Computed values

| compound | space group | theory | calculated band gap [eV] |
|---|---|---|---|
| KLaTi2O6 | Imm2 | LC-ωPBE | 8.9 |
| Zr2SnPtS8 | P3m1 | HSE06 | 1.4 |